| compound | case | functional | result |
|---|---|---|---|
| hydroxylated monoclinic HfO2(-111) with 2.3 terminal and 2.3 bridging OH/nm² | reaction O-H* + VOCl3 → O-VOCl2* + HCl (first ligand exchange), 1.31 nm² supercell | r2SCAN+rVV10 | ΔZPE_ads before reaction 0.03 eV; zero-point vibrational contribution to the energy of reaction, from isolated reactants to isolated products -0.11 eV |
| clean silicon (001) surface with the 2×1 reconstruction | reaction GeH3SiH3(g) → GeH2SiH3* + H* (dissociative adsorption) at facing atoms of two dimer rows (bare Si and bare Si), cell area 2.36 nm² | r2SCAN+rVV10 | ZPE correction to E_ads (before reaction) 0.01 eV |